{"formula": "amorphous InGaZnO4", "case": "O atom (bonded to 3 In and 2 Ga; 2.80 Å from the defect) at an O vacancy holding one H (charge -1; as H on metal; the missing O was bonded to 2 In, 1 Ga and 1 Zn; nearest metals In at 2.1 Å, Ga at 2.1 Å, Zn at 2.2 Å, In at 2.3 Å and Zn at 3.3 Å)", "xc": "r2SCAN meta-GGA", "remark": "such values missed their lab check; a learned potential made the glass; it may ionize in a larger cell; metals trap two of the electrons, and in HSE06 such forms are almost never as stable as charge +1", "¹⁷O quadrupolar coupling constant C_Q [MHz]": -2.68, "asymmetry parameter η of the electric field gradient tensor": 0.82}
{"formula": "gaseous MoCl5(OH)", "case": "name: pentachloro(hydroxo)molybdenum", "xc": "ωB97M-V without VV10//ωB97X-D3(BJ)", "remark": "not checked against measurements", "electronic contribution to the mean static polarizability [Å³]": 20.4}